Calculated properties

amorphous In-Ga mixed oxide with a molar In-to-Ga ratio of 1:1, In atom (bonded to 5 O; 3.15 Å from the defect) at interstitial H (charge -1; as a hydroxyl; nearest metals Ga at 2.6 Å, In at 2.6 Å, In at 2.6 Å, Ga at 3.1 Å and In at 3.2 Å)
functional: r2SCAN meta-GGA
remark: not checked against measurements; a learned potential made the glass; it may ionize in a larger cell; metals trap two of the electrons, and in HSE06 such forms are almost never as stable as charge +1; includes a lasting rearrangement of the glass; without the cell's charged background, about 0.2 eV higher per unit of positive charge; with the core hole its sign may differ
initial-state In 1s binding-energy shift (relative to its element's mean in the defect-free film): 0.09 eV
initial-state In 1s binding-energy shift (relative to the same atom without the defect): -0.08 eV

adsorbate-free InN(10-10), reaction N2H4(g) → N2H3* + H* (dissociative adsorption; N2H3 goes to the In atom and H to the N atom) at two bonded surface atoms (bare In and bare N), surface cell area 1.61 nm²
functional: r2SCAN+rVV10
remark: this method missed its lab check on barriers
activation barrier (from the adsorbed state): 0.66 eV
transition-state energy (relative to the separated reactants): -1.26 eV
reverse barrier: 1.57 eV

amorphous In-Zn oxide (In:Zn = 5:1), O atom (neighbours In at 2.05 Å (which has 5 O), In at 2.08 Å (5 O), In at 2.09 Å (5 O)), defect-free, quenched sample 4, 1 eV broadening, energy scale calibrated to ZnO's measured peak
functional: LAK with a full core hole on r2SCAN geometries
remark: such values missed their lab check; a learned potential made the glass
onset of the O K-edge absorption (where the cross-section reaches 0.25 Mb): 531.41 eV
centroid of the O K-edge absorption (over 528 to 548 eV): 538.12 eV
peak energy of the O K-edge absorption (1st of 2 peaks): 532.7 eV
peak energy of the O K-edge absorption (2nd of 2 peaks): 535.8 eV

initial complex formed between CuI and H2O2 in the gas phase before protolytic cleavage to Cu(OOH) and HI, singlet state
functional: ωB97X-D3(BJ)
Cu-I distance (bond that the reaction breaks): 2.37 Å
Cu-I Mayer bond order (bond that the reaction breaks): 1.04
H-O distance (bond that the reaction breaks): 0.97 Å
H-O Mayer bond order (bond that the reaction breaks): 0.94
Cu-O distance (bond that the reaction forms): 2.00 Å
Cu-O Mayer bond order (bond that the reaction forms): 0.32

amorphous In-Ga-Zn oxide (In:Ga:Zn = 4:1:1), In atom (with a share of the trapped electrons; neighbours O at 2.12, 2.32, 2.41, 2.41, 2.53 and 2.64 Å; nearest metal In at 2.87 Å; 2.83 Å from the defect) at interstitial H (charge -1; as a hydroxyl; nearest metals In at 2.5 Å, In at 2.5 Å, Zn at 2.5 Å, In at 2.8 Å and In at 3.0 Å)
functional: LAK ΔSCF on r2SCAN geometries
remark: not checked against measurements; a learned potential made the glass; metals trap two of the electrons, and in HSE06 such forms are almost never as stable as charge +1; includes a lasting rearrangement of the glass; without the cell's charged background, about 0.2 eV higher per unit of positive charge
core-level In 3d binding-energy shift (relative to its element's mean in the defect-free film): 0.12 eV

reaction N2H4* → 2 NH2* on Ru(0001) precovered with 2.9 tmm per nm², 1.02 nm² cell, tmm: trimethylenemethane
functional: harmonic transition-state theory on rev-vdW-DF2
remark: this method missed its lab check on clean surfaces' barriers
log10 of the forward rate constant in s⁻¹ (200 °C): 10.1
log10 of the forward rate constant in s⁻¹ (300 °C): 10.7
log10 of the forward rate constant in s⁻¹ (400 °C): 11.1
log10 of the backward rate constant in s⁻¹ (300 °C, per site at unit coverages): -6.2

InP (indium phosphide) [F-43m], silicon on the phosphorus sublattice at the P core of an undissociated 60° perfect dislocation, Burgers vector 1/2⟨110⟩, line along ⟨110⟩, glide plane (111), core structure: glide set, with a 5/7 ring and a single period, one defect per 16.7 Å of line
functional: r2SCAN meta-GGA
remark: this method missed its lab check in Si; includes the potential of a charged line, which depends on the cell
binding energy to the dislocation (positive if they attract, Fermi level 63% of the way up the gap, charge +1 at the core and -1 in the bulk): 1.23 eV

decomposition of Si3H8* to SiH3SiH2* + SiH3* on C54-structured TiSi2(111) with Si termination and a precoverage of 4.4 CH3CH(CH3)O/nm², 1.36 nm² surface supercell
functional: harmonic transition-state theory on RPBE//rev-vdW-DF2
remark: the surface itself rearranges; the layer rearranges into a lower form than its reference; an adsorbed state may be short-lived; it may split as it lands; the layer has a lower arrangement that the search missed; the saddle has no imaginary mode on a rigid slab; counts from the reactant's rearranged layer; the top may be too high, as its layer is in a higher form than the reactant's; the search may have missed a lower arrangement of the layer; the reactant is unbound in this method, so this means little
log10 of the forward rate constant in s⁻¹ (200 °C): -32.8
log10 of the forward rate constant in s⁻¹ (300 °C): -25.6
log10 of the forward rate constant in s⁻¹ (400 °C): -20.6

N2H4* → NH2NH* + H* on Rh(211) already carrying 5.6 × 10¹⁴ Cl adatoms/cm², 1.07 nm² surface supercell
functional: harmonic transition-state theory on rev-vdW-DF2
remark: this method missed its lab check on clean surfaces' barriers; the layer rearranges into a higher form than its reference, and a lower one may exist
log10 of the forward rate constant in s⁻¹ (200 °C): 4.2
log10 of the forward rate constant in s⁻¹ (300 °C): 5.8
log10 of the forward rate constant in s⁻¹ (400 °C): 6.9
log10 of the backward rate constant in s⁻¹ (300 °C, per site at unit coverages): 6.3

β-phase Si3N4(0001) at coverages of 6.0 NH2 nm⁻² and 6.0 NH nm⁻², reaction Al-N-H* + AlCl3 → Al-N-AlCl2* + HCl (next cycle's ligand exchange; following N-H* + AlMe3 → N-AlMe2* + CH4 and then N-AlMe2* + NH3 → N-AlMe(NH2)* + CH4 and then N-AlMe(NH2)* + NH3 → N-Al(NH2)2* + CH4; the grafted Al is bonded to one N and two NH2 of the surface), 1.50 nm² surface cell
functional: RPBE//r2SCAN+rVV10
remark: r2SCAN+rVV10 missed its lab check on barriers
activation barrier (from the adsorbed state): 1.01 eV
transition-state energy (relative to the separated reactants): -0.86 eV
reverse barrier (from an intermediate): 0.17 eV
overall barrier (largest rise from any state to a later one, desorption included): 1.36 eV

amorphous In-Ga-Zn-O (In:Ga:Zn = 5:1:6), In atom (bonded to 5 O at 2.07 to 2.21 Å), non-defective cell, melt-quench realization 5
functional: LAK on r2SCAN geometries
remark: such values missed their lab check, which had only other elements; a learned potential made the glass
quadrupole coupling C_Q of ¹¹⁵In: -206 MHz

anatase TiO2 [I41/amd], Zn on Ti's site, net spin 2 μB at charge +2 and 1 μB at charge +1
functional: DD-r2SCAN
remark: the same atoms are lower as another defect; such values missed their lab check
effective phonon energy (charge +2, along the +2/+1 configuration coordinate): 40 meV
relaxation energy (charge +1, from the geometry of charge +2): 1.46 eV
Huang Rhys factor (charge +1, from the geometry of charge +2): 29
effective phonon energy (charge +1, along the +2/+1 configuration coordinate): 47 meV
emission width at 0 K (electron capture at charge +2): 0.65 eV